First-principles data

Formula, Case, Theory, Remark, ΔH_298K for the reaction [eV]
the reaction MoO2(acac)2(g) + chd(g) → Mo(s) + C6H6(g) + 4 CH3CHO(g) + 2 CO(g), "acac: acetylacetonate, chd: 1,3-cyclohexadiene", ωB97M-V with measured sublimation enthalpies, this method missed its lab check, 2.63
reaction Ru(C6H6)(chd)(g) + 5/2 (CH3)3CNH2(g) → Ru(s) + 39/4 C2H4(g) + 5/2 HCN(g), "chd: 1,3-cyclohexadiene", ωB97M-V with measured sublimation enthalpies, this method missed its lab check, 9.16